Compound & System & Functional & Remark & Core-level Ni 2p3/2 binding energy (from the Fermi level, calibrated to one measured line) [eV] \\
\hline
NiSi(010) (clean surface, Pnma indexing, b = shortest axis) & surface Ni atom (bonded to 5 Si, and to Cl and Nb of the adsorbate; 0.3 Å above the adsorbate-free surface's top heavy atom) beside reacted NbCl5 (split into Cl3Nb (on Ni and Si), Cl (on Si) and Cl (on Ni and Si)), at a coverage of 0.89/nm² & RPBE ΔSCF on r2SCAN+rVV10 geometries & its lab check passed, but had no case like this; the thin slab distorts; the surface is metastable, as it has a lower form; its calibration, in a metal, may not carry over; other products may be lower & 852.78 \\